Q: What does PBEsol + Landauer transport give for Mn at the Σ7(321)[-111] symmetric tilt GB in fcc Ir (substitutional at Ir site, 1.21 solute atoms/nm²) (remark: the same calculation in r2SCAN missed its lab check on pure metals' clean boundaries; what a magnetic solute adds depends strongly on the functional; may not be converged)?
A: The spin-up resistance-area product is 1.50 fΩ m² and the spin-down channel area-specific resistance is 1.53 fΩ m².

Task: estimate the PBE0-D3(BJ)//ωB97X-D3(BJ) result for the gas-phase dissociative ionization e⁻ + MoCp(OMe) → Mo(OMe) + Cp⁺ + 2 e⁻ (remark: not checked against measurements).
Answer: 0 K thermochemical threshold energy 12.31 eV

Q: What does r²SCAN+rVV10 give for the short-circuited W(110)/Pca2_1-Hf$_{0.5}$Zr$_{0.5}$O$_{2}$(001)/W(110) heterostructure (8 cation planes thick, ordered alloy, bcc W strained to fit the film, abrupt single-domain model, polarization counted from cubic fluorite, with 1/2 N added for each outermost cation at its top interface, polarized away from the top interface, at the interface that the polarization points away from) (remark: not checked against measurements)?
A: The distance between the film's outermost cation plane and the first electrode plane is 2.96 Å, the vertical buckling in the electrode's terminating layer at the interface is 0.21 Å, the QTAIM charge per unit area on the closer half of the electrode is 7.55 e/nm², the ⟨q$_{Bader}$⟩ of the film's outermost N atoms is -1.43 e, the ⟨q$_{Bader}$⟩ of the film's outermost O atoms is -1.23 e and the max. height of film N above the film's terminating cation layer is 1.80 Å.

Task: estimate the r²SCAN with semicore states result for an In atom (bonded to 5 O at 2.06 to 2.30 Å) in melt-quenched amorphous InGaZnO$_{4}$ (quench rate 3 K/ps) (pristine, quenched model 2) (remark: such values missed their lab check, which had only other elements; a learned potential made the glass).
Answer: ¹¹⁵In quadrupolar coupling constant C_Q -292 MHz

Task: estimate the HSE06 on r²SCAN+rVV10 geometries result for polar orthorhombic (Pca21) Hf$_{0.5}$Zr$_{0.5}$O$_{2}$ with Mg on 3.12% of the cation sites and compensating vacancies on 1.56% of the O sites (biaxially strained (+1%) (111) film, single Zr$_{16}$Hf$_{15}$MgO$_{63}$ SQS, coherent polarization reversal by exchange of the polar and nonpolar spacer layers) (remark: the band's highest image may be no saddle; another path to the same state is lower).
Answer: computed energy band gap (at the transition state) 5.53 eV

Task: estimate the PBE0-D3(BJ)//ωB97X-D3(BJ) result for the gas-phase dissociative ionization e⁻ + Mo(NtBu)2(NMe2)2 → Mo(NtBu)(NMe2)2 + NtBu⁺ (rearranged) + 2 e⁻ (remark: not checked against measurements; a ground state's spin is unsure).
Answer: 0 K thermochemical threshold energy 10.81 eV

Q: What does DFT-PBEsol give for Sn on Si's site in MoSi2 [I4/mmm] (remark: not checked against measurements)?
A: The formation energy above that of the most favorable Sn site, at the Mo-rich extreme where the formation energy of a native defect falls to zero is 0.00 eV, the formation energy above that of the most favorable Sn site, at the Si-rich extreme where the formation energy of a native defect falls to zero is 0.99 eV and the relative formation energy of Sn (most stable site = 0) at chemical potentials midway between the two limits is 0.00 eV.

Task: estimate the DFT-r2SCAN result for Co at the coincidence interface of Ru(0001) with Ta-terminated WC-type TaN(0001) (one solute atom per 1.01 nm², matched at 16:13 surface cells, rotated by 13.9°, TaN strained by 2.2% and 2.2%) (remark: not checked against measurements; an idealized interface, with no sites tried inside the TaN).
Answer: impurity segregation energy from substitutional solution in bulk ruthenium, energetically most favourable site (negative if bound) -0.57 eV

Q: What does RPBE//r²SCAN+rVV10 give for the etch step HBr(g) → Br (on 3 Co) + H (on 3 Co) (HBr breaking its H-Br bond) on bare Co(0001) (0.84 nm² cell) (remark: not checked against measurements)?
A: The product energy with respect to the separated reactants is -1.48 eV.

Q: What does dielectric-dependent range-separated hybrid r²SCAN give for a vacancy on the Sn site of free-standing puckered single-layer SnSe (remark: a charge is only barely stable)?
A: The ground-state charge for electron chemical potential at midgap is -2 e, the upper limit of the stable charge-state range is 2 e and the lowest stable charge state is -2 e.

Task: estimate the HSE06 ΔSCF on r²SCAN+rVV10 geometries result for a C atom (in C4H13N2Si; bonded to 3 H and N; one of 4 alike) of reacted SiH(NMe2)3 (split into C4H13N2Si (on O) and C2H6N (on Si)) on dried amorphous SiO2, with strained, exposed Si and 1.4 free OH per nm² (coverage 0.69 per nm²) (remark: not checked against measurements; one small patch, and a learned potential made the glass; the surface is metastable, as it has a lower form; other products may be lower).
Answer: C 1s core-electron binding energy shift (ΔCEBE) from C attached to 3 H and one N in gaseous (Me2N)3SiH 0.15 eV

Q: What does r²SCAN+rVV10//rev-vdW-DF2 give for Co(CO)3 adsorbed on Co/Si-terminated CoSi(100) (remark: the same calculation in rev-vdW-DF2 missed its lab check; some starts fell apart, so it may be short-lived; the slab's lower magnetic state isn't used)?
A: The formation energy referenced to solid Co and gas-phase CH$_{4}$, H$_{2}$O and H$_{2}$ is 4.36 eV.

Q: What does r²SCAN+rVV10 give for a surface Ti atom (bonded to 5 N, and to F of the adsorbate; 0.1 Å above the adsorbate-free surface's top heavy atom) beside adsorbed atomic F on pristine TiN(100) (adsorbate coverage of 0.86 per nm²)?
A: The Ti-N bond length (min) is 2.13 Å, the max. Ti-N bond distance is 2.26 Å and the titanium–fluorine bond distance to the adsorbate is 1.82 Å.

Q: What does DFT-r2SCAN give for the Al adatom on Al/Au-terminated fluorite AuAl2(110) (bulk-terminated surface) (remark: this method missed its lab check on pure metals' adatoms; this ideal face wouldn't be stable in equilibrium)?
A: The activation energy for migration along [-110] is 0.77 eV and the E$_{m}$ (⊥ [-110]) is 1.26 eV.

Task: estimate the transition-state theory with Eckart tunneling on ωB97M-V//ωB97X-D3(BJ) result for the gas-phase insertion pathway from GeH$_{4}$ + GeH$_{2}$ to GeH$_{3}$GeH$_{3}$ (remark: this method missed its lab check on rates; part of the path wasn't followed, so the barrier may be higher; overstated, as the saddle lies below the reactants; may be far slower at low pressure).
Answer: log10 of the bimolecular rate constant in cm³/(molecule·s) at 100 °C (high-pressure limit) -10.4, log10 of the bimolecular rate constant in cm³/(molecule·s) at 200 °C (high-pressure limit) -10.9, log10 of the bimolecular rate constant in cm³/(molecule·s) at 300 °C (high-pressure limit) -11.2 and log10 of the bimolecular rate constant in cm³/(molecule·s) at 400 °C (high-pressure limit) -11.3

Q: What does r²SCAN-D4//PBE0-D3(BJ) give for the gas-phase reaction TeEtCl → TeCl + Et (remark: spin-orbit coupling is treated only roughly)?
A: The BDE_298 is 193.6 kJ mol⁻¹.

Task: estimate the r²SCAN + a Boltzmann size-effect model result for CrB-type AlZr (monocrystalline with (100) top facet, current flow in the plane of that facet and normal to [001], zero surface specularity) (remark: not checked against measurements; its bulk resistivity comes from a calculation that missed its lab check).
Answer: 295 K resistivity of a 5 nm-thick film 78.7 μΩ cm, 295 K resistivity of a 10 nm-thick film 63.9 μΩ cm and 295 K resistivity of a 20 nm-thick film 56.5 μΩ cm

Task: estimate the PBEsol + Boltzmann transport with a constant relaxation time result for BaAs$_{3}$ [C2/m] (structure relaxed with r2SCAN, axes chosen so that a > b > c) (remark: the same calculation in r2SCAN missed its lab check on Hall coefficients for a constant mean free path; without dispersion, so weakly bound layers or chains may lie too far apart; it has a gap, or nearly one, in some functional, so may be no metal; so anisotropic that a polycrystal's value can lie far from the mean).
Answer: ordinary Hall effect (OHE) coefficient averaged over orientations at 295 K (weak field, negative for electrons) -3.98 ×10⁻¹⁰ m³/C

Q: What does r²SCAN+rVV10 give for a stack of MoS2, MoS2 and WS2 (bottom to top) in AbA BcB CaC stacking (registry given bottom first, anions in caps, strained to a shared lattice constant a) (remark: not checked against measurements)?
A: The VB edge position at Γ relative to E$_{vac}$ on the upper side is -5.555 eV, the wavefunction weight on layer 1 from the bottom at the valence band edge E$_{v}$ is 10 %, the wavefunction weight on layer 2 from the bottom at the valence band edge E$_{v}$ is 49 %, the wavefunction weight on layer 3 from the bottom at the valence band edge E$_{v}$ is 41 %, the CBM energy at the K point referenced to the top-surface vacuum level is -4.464 eV and the contribution of layer 1 from the bottom to the conduction band minimum is 100 %.

Task: estimate the rev-vdW-DF2 result for the reaction of adsorbed AlH(CH$_{3}$)$_{2}$I with adsorbed Cu to form adsorbed AlH(CH$_{3}$)I and adsorbed Cu(CH$_{3}$) on the Al-terminated (001) surface of θ-phase CuAl$_{2}$ (remark: this method puts whole depositions too far uphill; the surface itself rearranges).
Answer: surface reaction energy ΔE, each adsorbate in its own cell -0.04 eV

Q: What does r²SCAN + Landauer transport give for the antiphase boundary on (3 1 0) with displacement vector 1/2[1 -1 1] in CsCl-type IrAl (remark: this method missed its lab check on pure metals' clean boundaries)?
A: The specific resistance is 3.38 fΩ m², the mean probability of electron backscattering at the interface is 51.7 % and the Landauer G/A is 0.1529 ×10¹⁵ S/m².

Task: estimate the r²SCAN+rVV10 result for lone ruthenium adatom on suspended monolayer 1H-WS$_{2}$ with one oxygen dopant replacing an S atom of the upper face (remark: this method missed its lab check).
Answer: binding energy at the global-minimum site with respect to the free atom, positive if bound 2.53 eV, penetration transition-state energy vs. free atom 1.30 eV, most favourable site energy per Ru atom relative to bulk Ru 4.14 eV, energy relative to bulk Ru at the transition state for passing through 7.97 eV, energy at the most stable site relative to an adatom on the pristine sheet 0.00 eV and energy change from an adatom on the pristine sheet to the transition state for crossing the sheet 3.82 eV

Q: What does r²SCAN-D4//ωB97X-D3(BJ) give for gaseous Rh(allyl) (name: (allyl)rhodium) (remark: not checked against measurements)?
A: The VIE is 6.97 eV, the ionization energy (adiabatic) is 6.93 eV and the vertical electron affinity EA_v is 0.33 eV.

Task: estimate the r²SCAN+rVV10//rev-vdW-DF2 result for the reaction H2* + Cl* → HCl* + H* on Mo/N-terminated β-Mo2N(001) (remark: the same calculation in rev-vdW-DF2 missed its lab check).
Answer: activation energy relative to the separately adsorbed reactants 1.84 eV

Task: estimate the transition-state theory on optB88-vdW//r²SCAN+rVV10 (no better than guessing on published processes) result for the initial uptake of (2,4-dimethylpentadienyl)(ethylcyclopentadienyl)ruthenium after the inhibitor butanethiol (100 Pa; a full layer wherever it stays) on bare TiN(100) versus amorphous Si3N4 with 4.3 NH2 and 4.3 NH per nm² (precursor at 10 Pa) (remark: r2SCAN+rVV10 missed its lab check on sticking probabilities; first steps on ideal surfaces, not a film's selectivity; one patch of a glass that a learned potential made; the slab has a lower form; this approach missed its lab check on selectivity; uptake on Si3N4 may be too low; uptake on TiN(100) is rough).
Answer: base-10 logarithm of the TiN(100)-to-Si$_{3}$N$_{4}$ uptake rate ratio at 250 °C -62.1 and base-10 logarithm of the TiN(100)-to-Si$_{3}$N$_{4}$ uptake rate ratio at 350 °C -53.1

Task: estimate the LAK on r²SCAN geometries result for a Zn atom (neighbours O at 1.89, 1.93, 2.01 and 2.05 Å; nearest metal In at 3.08 Å; 4.38 Å from the defect) at an O vacancy (charge +1; the missing O was bonded to 1 Ga and 3 Zn; nearest metals Ga at 1.7 Å, Zn at 2.1 Å, Zn at 2.4 Å, Zn at 2.7 Å and Zn at 3.3 Å) in amorphous mixed oxide of indium, gallium and zinc in the atomic proportions 1:3:6 (remark: a learned potential made the glass; this form is never the stable one in HSE06).
Answer: s-like net spin within the atom's PAW radius 0.005 electrons, p-orbital spin population in the atom's PAW sphere 0.004 electrons and d component of the site-projected spin magnetisation (PAW sphere) 0.001 electrons

Q: What does rev-vdW-DF2//r²SCAN+rVV10 give for the reaction AlHMe2 → AlMe2* + H* (dissociative adsorption) on bare Mo(110) facet (periodic surface cell, 1.12 nm²) (remark: not checked against measurements)?
A: The E$_{ads}$ of the unreacted molecule (negative = bound) is -2.56 eV and the E$_{rxn}$ (product vs. separated reactants) is -2.60 eV.

Task: estimate the r²SCAN-D4//ωB97X-D3(BJ) result for the gas-phase dissociative electron attachment e⁻ + InMe2(CH2Ph) → InMe2⁻ + CH2Ph (remark: not checked against measurements).
Answer: 0 K thermochemical threshold energy 0.79 eV

Task: estimate the B2GP-PLYP-D3(BJ)//ωB97X-D3(BJ) result for the gas-phase reaction e + SnH$_{2}$F$_{2}$ → SnHF$_{2}$ + H⁺ + 2e (remark: not checked against measurements).
Answer: 0 K thermochemical threshold energy 16.59 eV

Task: estimate the rev-vdW-DF2 result for CCHCH$_{2}$CH(O)CHC on W(110).
Answer: net Bader charge of the adsorbate -2.66 e, adsorption-induced work function change at a coverage of one adsorbate per 1.14 nm² -0.56 eV and highest unscaled harmonic adsorbate frequency ω$_{max}$ 3005 1/cm

Q: What does r²SCAN on r²SCAN+rVV10 geometries give for the reaction Si-N + NH3 → Si-NH2 + H-N of one molecule with one Si-N bond in Si$_{4}$O$_{5}$N$_{2}$ in non-crystalline form (one representative bond, d(Si–N) = 1.71 Å, forming ∠Si–N–Si = 113° and 129°, attacked Si bound to 4 N, leaving N to 3 Si) (remark: the same calculation in r2SCAN+rVV10 missed its lab check on reaction energies; a learned potential made the glass; other bonds change too; the attacked bond doesn't fully break)?
A: The reaction energy relative to the gas-phase molecule and the pristine glass (negative = exothermic) is 2.33 eV.

Q: What does r²SCAN+rVV10 give for the removal of one surface atom as AlF3(g) on Al(110) surface carrying 4.4 adsorbed fluorine atoms per nm², with no termination before adsorption (0.90 nm^2 surface supercell) (remark: not checked against measurements; a rebuilt layer, which a real surface needn't reach; an upper bound)?
A: The energy of removal at the most favourable site found, using surface ligands where any are needed is 2.30 eV.